Calculated properties

[DFT-r2SCAN] Ga₂V₅C₃(011̄8) surface (R3̄m, no. 166): electron work function = 3.79 eV
[DFT-r2SCAN] Hf2NbC2 (C2/c), (131) surface: electron work function = 3.75 eV
[DFT-r2SCAN] MoNb₂Hf(110) surface (Immm, no. 71): electron work function = 3.94 eV
[DFT-r2SCAN] IrMgGe(001) surface (Pnma, no. 62): electron work function = 3.81 eV
[DFT-PBEsol] RuSb(011) surface (Pnma, no. 62): electron work function = 4.71 eV
[DFT-r2SCAN] IrHo(110) surface (Pm3̄m, no. 221): electron work function = 3.84 eV
[DFT-r2SCAN] Ca3Au2Bi2 (Cmmm), (151) surface: electron work function = 3.51 eV
[r²SCAN+rVV10] Sc₂Ge(112) surface (Pnma, no. 62): electron work function = 3.66 eV